Task: estimate the GGA-PBEsol result for the Ti-Nb-Co compound TiNbCo₄ (Pmma, no. 51) (+1.6% biaxial strain parallel to (010)).
Answer: strain normal to the (010) plane -1.117 %

Task: estimate the GGA-PBEsol result for CoNi2Cu (P2/m) (-1.2% biaxial strain in the (010) plane) (remark: doubtful).
Answer: strain normal to the (010) plane 0.880 %

Q: What does GGA-PBE give for CuP2 (P21/c) (-0.5% biaxial strain in the (010) plane) (remark: doubtful)?
A: The strain normal to the (010) plane is 0.464 %.